3C-SiC in F-43m, boron interstitial (B$_\text{i}$), in the lowest form on its migration path | r²SCAN (remark: not checked against measurements) | isotropic elastic dipole in charge state +3 with the Fermi level at the VBM (positive for lattice expansion): 2.7 eV
diamond cubic Si in Fd-3m, vanadium (V, which isn't a vacancy) on Si's site, in its lowest form at each charge | DD-r²SCAN | isotropic elastic dipole in charge state -1 with the Fermi level at the VBM (positive for lattice expansion): 3.9 eV
rock-salt TiN in Fm-3m, Cl on N's site | PBEsol (remark: not checked against measurements) | principal value of the isotropic elastic dipole tensor, P (positive = expansive): 21.1 eV
Ta in Im-3m, Zr on Ta's site | r²SCAN (remark: the same calculation in PBEsol missed its lab check) | principal value of the isotropic elastic dipole tensor, P (positive = expansive): 5.0 eV
fluorite-type CoSi$_2$, arsenic at the silicon position (As$_\text{Si}$) | RPBE (remark: not checked against measurements) | principal value of the isotropic elastic dipole tensor, P (positive = expansive): 3.5 eV
Mo in Im-3m, Nb on Mo's site | PBEsol (remark: this method missed its lab check) | principal value of the isotropic elastic dipole tensor, P (positive = expansive): 3.3 eV
Ge-I, lattice vacancy (V$_\text{Ge}$), in its lowest form at each charge | r²SCAN (remark: the spin is unsure) | isotropic elastic dipole in charge state -1 with the Fermi level at the VBM (positive for lattice expansion): -7.3 eV
3C-Ag, hafnium at a substitutional site (Hf$_\text{Ag}$) | r²SCAN (remark: the same calculation in PBEsol missed its lab check) | principal value of the isotropic elastic dipole tensor, P (positive = expansive): 2.0 eV
face-centered cubic Rh, cadmium at a substitutional site (Cd$_\text{Rh}$) | RPBE (remark: the same calculation in PBEsol missed its lab check) | principal value of the isotropic elastic dipole tensor, P (positive = expansive): 8.1 eV
Cu in Fm-3m, S on Cu's site | r²SCAN (remark: the same calculation in PBEsol missed its lab check) | principal value of the isotropic elastic dipole tensor, P (positive = expansive): 4.1 eV
B2 RuAl in Pm-3m, platinum at the ruthenium position (Pt$_\text{Ru}$) | RPBE (remark: not checked against measurements) | principal value of the isotropic elastic dipole tensor, P (positive = expansive): 1.3 eV
fcc Ir in Fm-3m, interstitial F, in the lowest form on its migration path | RPBE (remark: the same calculation in PBEsol missed its lab check) | principal value of the isotropic elastic dipole tensor, P (positive = expansive): 31.4 eV
L12 Al$_3$Sc, indium at the scandium position (In$_\text{Sc}$) | r²SCAN (remark: not checked against measurements) | principal value of the isotropic elastic dipole tensor, P (positive = expansive): 5.1 eV
W in Im-3m, zinc at a substitutional site (Zn$_\text{W}$) | r²SCAN (remark: the same calculation in PBEsol missed its lab check) | principal value of the isotropic elastic dipole tensor, P (positive = expansive): -3.4 eV
rock-salt TaC, fluorine at the carbon position (F$_\text{C}$) | PBEsol (remark: not checked against measurements) | principal value of the isotropic elastic dipole tensor, P (positive = expansive): 10.5 eV
zinc-blende GaAs, titanium at the gallium position (Ti$_\text{Ga}$), in its lowest form at each charge | DD-r²SCAN | isotropic elastic dipole in charge state +1 with the Fermi level at the VBM (positive for lattice expansion): 2.7 eV
CaF$_2$ in Fm-3m, copper interstitial (Cu$_\text{i}$), in the lowest form on its migration path | r²SCAN (remark: not checked against measurements) | isotropic elastic dipole in charge state +1 with the Fermi level at the VBM (positive for lattice expansion): 4.6 eV
fcc Al, yttrium at a substitutional site (Y$_\text{Al}$) | PBEsol (remark: this method missed its lab check) | principal value of the isotropic elastic dipole tensor, P (positive = expansive): 8.3 eV
C in Fd-3m, aluminum interstitial (Al$_\text{i}$), in the lowest form on its migration path | r²SCAN (remark: this method missed its lab check) | isotropic elastic dipole in charge state +3 with the Fermi level at the VBM (positive for lattice expansion): 41.4 eV
Nb in Im-3m, antimony at a substitutional site (Sb$_\text{Nb}$) | RPBE (remark: the same calculation in PBEsol missed its lab check) | principal value of the isotropic elastic dipole tensor, P (positive = expansive): 2.6 eV
B2 NiAl in Pm-3m, aluminum on the nickel site (Al$_\text{Ni}$) | RPBE (remark: not checked against measurements) | principal value of the isotropic elastic dipole tensor, P (positive = expansive): 6.5 eV
fcc Au, manganese at a substitutional site (Mn$_\text{Au}$) | r²SCAN (remark: the same calculation in PBEsol missed its lab check) | principal value of the isotropic elastic dipole tensor, P (positive = expansive): -1.8 eV
fcc Ni, scandium at a substitutional site (Sc$_\text{Ni}$) | PBEsol (remark: the same calculation in RPBE missed its lab check) | principal value of the isotropic elastic dipole tensor, P (positive = expansive): 9.9 eV
zinc-blende Si$_{0.5}$Ge$_{0.5}$, silicon self-interstitial (Si$_\text{i}$), an ordered alloy, in its lowest form at each charge | HSE06 (remark: not checked against measurements) | isotropic elastic dipole in charge state +2 with the Fermi level at the VBM (positive for lattice expansion): 8.7 eV